DFT results

orthorhombic Ge₃Si₂C (space group Imm2); DFT-PBEsol; lattice constant a 3.619 Å; lattice constant b 3.721 Å; lattice constant c 15.82 Å
tetragonal ordered NaAgS₀.₅Te₀.₅ (space group P4mm); DFT-PBEsol; lattice constant a 4.275 Å; lattice constant c 7.228 Å; density 5.297 g/cm³; mean distance to the nearest neighbour 2.810 Å; mean distance from S to its 9 nearest neighbours 2.882 Å
MgCdZn2O4 (space group Amm2); DFT-PBEsol; lattice constant a 3.316 Å; lattice constant b 7.836 Å; lattice constant c 8.249 Å; density 5.136 g/cm³; mean distance to the nearest neighbour 1.986 Å; shortest distance between two atoms 1.962 Å
anatase-type zirconia, N at the O position, 1 in 20; DFT-r2SCAN; lattice constant a 4.026 Å; lattice constant c 10.70 Å; mean distance from the doped site to its 3 nearest neighbours 2.170 Å; change in volume per atom 0.633 %
rhombohedral CuCo (space group R3̄m); DFT-PBEsol; lattice constant a 2.461 Å; lattice constant c 12.44 Å; density 9.353 g/cm³; mean distance to the nearest neighbour 2.461 Å; shortest distance between two atoms 2.461 Å
rhombohedral HgPbSTe (space group R3m), Li at the Hg position, 1 in 8; DFT (LDA); lattice constant a 4.729 Å; lattice constant c 18.49 Å; mean distance from the doped site to its 4 nearest neighbours 2.670 Å; change in volume per atom -0.042 %
cubic silicon nitride; DFT-r2SCAN; lattice constant a 7.731 Å [measured: a = 7.8 Å (γ, powder, X-ray diffraction)]
monoclinic Ni₂BaAs₂ (space group C2/m); DFT-PBEsol; lattice constant a 12.03 Å; lattice constant b 4.119 Å; lattice constant c 4.155 Å; density 6.917 g/cm³; mean distance to the nearest neighbour 2.529 Å; β of the conventional cell 109.4 °
In2GaAl3N6 (space group P3m1), Hg substituting for Al (site 2 of 3), 1 in 9; DFT-PBE; lattice constant a 3.303 Å; lattice constant c 16.38 Å; mean distance from the doped site to its 4 nearest neighbours 2.292 Å; change in volume per atom 2.717 %
rhombohedral ordered In₀.₅Al₀.₅P₀.₂₅As₀.₇₅ (space group R3m), Ge at the Al position (site 2 of 2), 1 in 8; DFT (LDA); lattice constant a 4.098 Å; lattice constant c 40.03 Å; mean distance from the doped site to its 4 nearest neighbours 2.517 Å; change in volume per atom 0.752 %
Sr2ZrTiO6 (space group I4/m); DFT-PBEsol; lattice constant a 5.618 Å; lattice constant c 8.085 Å
Al2TaNbO8 (space group Cm); DFT-PBEsol; lattice constant a 12.16 Å; lattice constant b 3.775 Å; lattice constant c 6.464 Å; density 5.357 g/cm³; mean distance to the nearest neighbour 1.864 Å; β of the conventional cell 107.8 °
Mg4GeSnO8 (space group P3m1), Zn substituting for Mg (site 2 of 2), 1 in 8; DFT-PBE; lattice constant a 6.127 Å; lattice constant c 5.154 Å; mean distance from the doped site to its 6 nearest neighbours 2.259 Å; change in volume per atom 0.361 %
trigonal ordered Al₀.₅Ga₀.₅CuO₂ (space group P3̄m1), Hg at the Ga position, 1 in 4; DFT-PBEsol; lattice constant a 2.973 Å; lattice constant c 11.40 Å; mean distance from the doped site to its 6 nearest neighbours 2.206 Å; change in volume per atom 4.597 %
rhombohedral Al₂Sc₅N₇ (space group R3̄m); DFT-PBE; lattice constant a 3.114 Å; lattice constant c 53.34 Å
HgNa, thin film exposing the (001) face, about 8 Å thick; DFT-PBE; lattice constant a 7.269 Å; lattice constant b 10.91 Å; mean distance to the nearest neighbour 3.136 Å; height between the outermost atoms 5.615 Å
cubic silver arsenate (space group P4̄3n); DFT-r2SCAN; lattice constant a 6.144 Å [measured: a = 6.132 Å (H2_1, 90 K, diffraction)]
zinc blende ZnS (space group F4̄3m), Ag at the Zn position, 6.25% Ag; DFT (LDA); lattice constant a 5.298 Å; mean distance from the doped site to its 4 nearest neighbours 2.411 Å; change in volume per atom 0.778 %
MgZnO2 (space group R-3m); DFT (LDA); lattice constant a 2.968 Å; lattice constant c 14.42 Å
HfNI, sheet; DFT-PBE; lattice constant a 3.716 Å; height between the outermost atoms 6.970 Å
trigonal ordered In₀.₅Ga₀.₅P₀.₅Sb₀.₅ (space group P3m1); DFT-PBEsol; lattice constant a 4.225 Å; lattice constant c 6.959 Å; density 5.205 g/cm³; mean distance to the nearest neighbour 2.482 Å; shortest distance between two atoms 2.369 Å
trigonal SnPb₂Br₂I₄ (space group P3m1); PBE+D3(BJ); lattice constant a 4.484 Å; lattice constant c 20.22 Å
LaNiSnH2 (space group P63/mmc); DFT-PBE; lattice constant a 4.444 Å; lattice constant c 8.731 Å; density 7.080 g/cm³; mean distance to the nearest neighbour 1.999 Å; shortest distance between two atoms 1.599 Å
trigonal PtSeTe (space group P3m1); DFT-PBE; lattice constant a 3.950 Å; lattice constant c 5.182 Å; density 9.527 g/cm³; mean distance to the nearest neighbour 2.627 Å; shortest distance between two atoms 2.607 Å